We ran r2SCAN on a Co_{Nb} center in trigonal lithium metaniobate (remark: this charge state isn't settled) and found that its minimum Co–O interatomic distance in charge state -3 is 2.00 angstrom and its Δr(Co) from the lattice site, q = -3 is 0.05 angstrom. When interstitial Co in hexagonal La2O3 in P-3m1 is calculated with r2SCAN, the minimum Co–O interatomic distance in charge state +3 is 2.04 angstrom, the minimum Co–O interatomic distance in charge state +2 is 2.22 angstrom, the minimum Co–O interatomic distance in charge state +1 is 2.29 angstrom, the minimum Co–O interatomic distance in charge state -1 is 1.82 angstrom and the minimum Co–O interatomic distance in charge state -2 is 1.83 angstrom. When a Co_{Sn} center in ordered inverse spinel dizinc stannate in P4₁22, #91 is calculated with r2SCAN, the minimum Co–O interatomic distance in charge state +1 is 1.84 angstrom, the Δr(Co) from the lattice site, q = +1 is 0.03 angstrom, the minimum Co–O interatomic distance in charge state 0 is 1.87 angstrom, the Δr(Co) from the lattice site, q = 0 is 0.05 angstrom, the minimum Co–O interatomic distance in charge state -1 is 1.93 angstrom and the Δr(Co) from the lattice site, q = -1 is 0.07 angstrom.